Calculations on a Sb substitutional on Hg (Sb<sub>Hg</sub>) in ordered Mg<sub>0.5</sub>Cd<sub>0.25</sub>Hg<sub>0.25</sub>Se in P1, #1 (site fraction 1/4) with r2SCAN yield a total spin magnetic moment of the cell of 1 μ_B and a highest spin moment of any atom of 0.376 μ_B.

Calculations on a neutral vacancy on the Ac sublattice (V<sub>Ac</sub>) in LiAcSbH in P3m1, #156 (32-site supercell) with PBEsol (remark: doubtful) yield a total spin magnetic moment of the cell of 0.161 μ_B and a highest spin moment of any atom of 0.011 μ_B.